DFT results

LAK on r2SCAN geometries predicts that InGaZnO4 (space group R3m) doped with 3.1×10²¹ cm⁻³ Ge on 25% of the Zn sites (non-SOC calculation, crystal with distinct Ga and Zn layers, ordered array of charge-neutral dopants, local symmetry C_s, undoped lattice constants from r2SCAN) (remark: not checked against measurements; the host is distorted throughout the cell; the valence band edge is ill-defined) has a calculated mean energy of the Ge s level in the gap (above the valence band edge) of 1.61 eV, a calculated bottom of the Ge s level in the gap (above the valence band edge) of 1.27 eV, a calculated top of the Ge s level in the gap (above the valence band edge) of 1.77 eV, a filling of the Ge s level in the gap of 100 % and a share on Ge of the Ge s level in the gap of 32 %.